DFT results

r2SCAN predicts that an In atom (bonded to 5 O and 1 H; to 5 O without the defect; 1.98 Å from the defect) at two interstitial H from a split H2 (charge 0; as one H on metal and a hydroxyl; the metals nearest to either H are Zn at 1.8 Å, In at 2.0 Å, Zn at 2.5 Å, In at 2.6 Å and In at 2.6 Å) in amorphous indium zinc oxide with an atomic In:Zn ratio of 2:1 (remark: not checked against measurements; a learned potential made the glass; with the core hole its sign may differ) has an initial-state In 1s core-level binding energy shift relative to the In average in the defect-free film of 0.15 eV and a ΔE_B(In 1s, initial state) with respect to the same site in the defect-free cell of -0.15 eV.

RPBE//rev-vdW-DF2 predicts that the reaction MoBr* + H* → Mo* + HBr* on Mo/Si-terminated tetragonal MoSi2(110) (remark: a lower path, on which other bonds change too, may exist) has an activation energy relative to the separately adsorbed reactants of 2.26 eV.

PBEsol + Landauer transport gives the C-doped Σ3 (110) twist grain boundary of bcc W (interstitial solute, areal density 4.69 nm⁻²) (remark: the same calculation in r2SCAN missed its lab check on pure metals' clean boundaries; the functionals differ widely on the added resistance; may not be converged) a solute-induced increase in specific grain boundary resistance of -0.060 fΩ m², a specific resistance (resistance × area) of 1.29 fΩ m², a R̄ of 53.2 % and an area-normalised Landauer conductance, G/A of 0.4141 ×10¹⁵ S/m².

r²SCAN+rVV10 predicts that the band of the symmetric Si-C stretch of CH3 bonded to Si (one mode per cell) at the reacting site after the step SiMe3* → SiMe2* + Me* (earlier: SiMe3(NMe2) dissociates at its bond to NMe2) on clean Al(111) (simulation cell of 1.1 nm²) (remark: the product may have lower forms) has a d_avg of the bonds involved in the stretching mode of 1.920 Å, an interatomic force constant along the bond axis, from the Cartesian Hessian of 10.5 eV/Å² and a fraction of the band's vibrational character from the assigned motion of 75 %.

r2SCAN gives an O atom (bonded to 1 Ga and 2 Zn; 3.17 Å from the defect) at an O vacancy with one H 3.9 Å away (charge -1; as H on metal; the missing O was bonded to 4 Zn; the metals nearest to the vacant site are Zn at 1.6 Å, Zn at 1.8 Å, Zn at 1.9 Å, Zn at 2.1 Å and Zn at 2.9 Å) in amorphous gallium zinc oxide with an atomic Ga:Zn ratio of 1:2 (remark: such values missed their lab check; a learned potential made the glass; it may ionize in a larger cell; metals trap two of the electrons, and in HSE06 such forms are almost never as stable as charge +1) an oxygen-17 quadrupolar coupling C_Q of 3.17 MHz and a quadrupolar asymmetry parameter η_Q of 0.57.

optB88-vdW on rev-vdW-DF2 geometries predicts that an ordered monolayer of the phosphonic acid C12H27O3P (R-PO(OH)2 → RPO3* + H2, R = dodecyl) on bare Ag(111) (remark: not checked against measurements; a small difference, which magnifies errors) has an energy change per molecule added on taking the packing density from 3.47 to 3.97 per nm² (negative if energy is released) of 0.3 eV and an energy change per molecule added on taking the packing density from 3.97 to 4.63 per nm² (negative if energy is released) of -0.6 eV.

optB88-vdW//rev-vdW-DF2 gives the splitting of surface-bound Ta(CH₃OH)(CH₃O)₄(NH₂) into surface-bound Ta(CH₃O)₄(NH₂) and CH₃OH on the nitrogen-terminated (101̄1) face of the epsilon phase of TaN (remark: this method puts whole depositions too far uphill; a bond is so stretched that an adsorbate may be little more than its pieces) a reaction energy with each species adsorbed separately of -1.23 eV.

HSE06 on r²SCAN geometries gives an O atom (bonded to 1 Ga and 2 Zn; 2.35 Å from the defect) at an O vacancy holding one H (charge -1; as H on metal; the missing O was bonded to 2 Ga and 2 Zn; nearest metals Ga at 1.7 Å, Zn at 2.1 Å, Ga at 2.3 Å, Zn at 2.4 Å and Zn at 2.8 Å) in amorphous gallium zinc oxide with an atomic Ga:Zn ratio of 1:1 (remark: such values missed their lab check; a learned potential made the glass; it may ionize in a larger cell; metals trap two of the electrons) an oxygen-17 quadrupolar coupling C_Q of 4.76 MHz.